First-principles data

Q: What does DFT (r2SCAN) give for Ba5Al5Pb (space group P-6m2)?
A: The absorption of a small sphere in water (400 to 700 nm) is 15 μm²/μm³ and the absorption of a small sphere in water (700 to 1350 nm) is 4.9 μm²/μm³.

Q: What does DFT (r2SCAN) give for ZrNb₃ (space group Cmcm)?
A: The absorption of a small sphere in water (400 to 700 nm) is 15 μm²/μm³ and the absorption of a small sphere in water (700 to 1350 nm) is 3.2 μm²/μm³.

Task: estimate the DFT (r2SCAN) result for La₂PdSn₄ (space group Amm2).
Answer: absorption of a small sphere in water (400 to 700 nm) 15 μm²/μm³ and absorption of a small sphere in water (700 to 1350 nm) 5.6 μm²/μm³

Q: What does DFT (r2SCAN) give for RuZn₂Al (space group Immm)?
A: The absorption of a small sphere in water (400 to 700 nm) is 12 μm²/μm³ and the absorption of a small sphere in water (700 to 1350 nm) is 3.8 μm²/μm³.

Task: estimate the DFT (r2SCAN) result for Sc₃AgO (space group I4/mcm).
Answer: absorption of a small sphere in water (400 to 700 nm) 18 μm²/μm³ and absorption of a small sphere in water (700 to 1350 nm) 5.9 μm²/μm³

Task: estimate the DFT (r2SCAN) result for AgGa₂ (space group I4/mcm).
Answer: absorption of a small sphere in water (400 to 700 nm) 7.9 μm²/μm³ and absorption of a small sphere in water (700 to 1350 nm) 2.0 μm²/μm³

Task: estimate the DFT (r2SCAN) result for Ba2Pd3AgIn4 (space group P-4m2).
Answer: absorption of a small sphere in water (400 to 700 nm) 33 μm²/μm³ and absorption of a small sphere in water (700 to 1350 nm) 4.8 μm²/μm³

Q: What does DFT (r2SCAN) give for ZrNiRhIn (space group F4̄3m)?
A: The absorption of a small sphere in water (400 to 700 nm) is 11 μm²/μm³ and the absorption of a small sphere in water (700 to 1350 nm) is 7.5 μm²/μm³.

Task: estimate the DFT (r2SCAN) result for Mg6Ag5Zn (space group P2/m).
Answer: absorption of a small sphere in water (400 to 700 nm) 8.8 μm²/μm³ and absorption of a small sphere in water (700 to 1350 nm) 3.2 μm²/μm³

Q: What does DFT (r2SCAN) give for MnFeAl₂ (space group Pmmm)?
A: The absorption of a small sphere in water (400 to 700 nm) is 12 μm²/μm³ and the absorption of a small sphere in water (700 to 1350 nm) is 5.8 μm²/μm³.

Q: What does r2SCAN+rVV10 give for Y₈As₃TeSe₄ (space group R3̄m)?
A: The absorption of a small sphere in water (400 to 700 nm) is 13 μm²/μm³ and the absorption of a small sphere in water (700 to 1350 nm) is 25 μm²/μm³.

Q: What does DFT (r2SCAN) give for YPd3Ga2 (space group P6/mmm)?
A: The absorption of a small sphere in water (400 to 700 nm) is 23 μm²/μm³ and the absorption of a small sphere in water (700 to 1350 nm) is 5.5 μm²/μm³.